Calculated properties

AlGa2SbAs2 (space group P3m1) by GGA-PBEsol => formation energy from the elements -0.25 eV atom⁻¹
Al₂InN₃ (space group Cmc2₁, No. 36) by PBE+D4 => calculated VBM–CBM gap 2.16 eV
TiHfCN (space group P4/mmm, No. 123), biaxially strained by +1% in the (001) plane by PET-MAD-S 1.6 (machine-learned potential) => softest optical mode frequency at q = 0 (negative if unstable) 194.9 cm^-1
NiBrI, 2D sheet by GGA-PBEsol => magnetic moment 0.66 Bohr magnetons per atom